Computed values

* BaSc2O4 (space group I41/amd), Br substituting for O, 1 in 16: r2SCAN meta-GGA net μ_spin per cell 1 μB, maximum spin magnetic moment on a single atom 0.191 μB